Within HSE06 ΔSCF on r2SCAN+rVV10 geometries, a C atom (bonded to 3 H and C) of intact adsorbed acetic acid on hydroxylated wz-ZnO(0001) (5.6 μ-OH nm⁻²) (coverage 0.92 per nm²) (remark: not checked against measurements; the slab has an unscreened polarization field; at best metastable, as a reacted form is lower; a bond of the surface opens) is found to have a C 1s core-electron binding energy shift (ΔCEBE) relative to C bound to 3 H and C in an isolated AcOH molecule of -3.58 eV.
Within scalar-relativistic r2SCAN, the isolated neutral Cl–Ca diatomic system (lowest electronic state found) is found to have an energy of the next electron configuration found above the lowest at 1.2 Å separation of 0.36 eV and an energy of the next electron configuration found above the lowest at 1.3 Å separation of 0.89 eV.